First-principles data

| Compound | Symmetry | Functional | Remark | net spin moment [μ_B/atom] |
|---|---|---|---|---|
| LaAuRuO4 | Pmc21 | r²SCAN+U | - | 0.0 |
| BaCaPtAs2 | P2_1 | r2SCAN meta-GGA | - | 0.0 |
| TiGeMoO6 | Pc | r²SCAN+U | - | 0.0 |
| B2 PdCu | Pm-3m | OFR2 | - | 0.0 |
| Cu3GeO5 | P6_3/mmc | r2SCAN meta-GGA | - | 0.3 |
| Li2SiTeO6 | R3 | r2SCAN meta-GGA | - | 0.0 |
| Sr2Zn2SnN4 | R-3m | r2SCAN meta-GGA | - | 0.0 |
| KGaSiO4 | P31c | r2SCAN meta-GGA | - | 0.0 |
| Zr3Ta14Mn13 | P4/mmm | r2SCAN meta-GGA | - | 0.0 |
| RbLu(NO3)4 | P-42_1c | HSE06 hybrid DFT | - | 0.0 |
| CaRuO4 | I4_1/amd | r2SCAN meta-GGA | - | 0.0 |
| Lu3ZnN | Pm-3m | r2SCAN meta-GGA | - | 0.0 |
| TiWSi | Fmmm | r2SCAN meta-GGA | - | 0.0 |
| CaZnHf2N4 | P2/m | r2SCAN meta-GGA | - | 0.0 |
| CrCoP | Pnma | r2SCAN meta-GGA | the magnetic order is undecided | 0.5 |
| Ru3B | R-3c | r2SCAN meta-GGA | - | 0.0 |